First-principles data

Formula & Case & Method & Remark & Activation energy from the adsorbed reactant [eV] \\
\hline
reaction Rh(acac)(cod)* → Rh(cod)* + acac* on Rh(111) precovered with 10.2 Si per nm² & 1.57 nm² cell, acac: acetylacetonate, cod: 1,5-cyclooctadiene & rev-vdW-DF2 & this method missed its lab check on clean surfaces' barriers; a bond is so stretched that an adsorbate may be little more than its pieces; an adsorbed state may be short-lived; only an estimate, as no saddle converged & 0.30 \\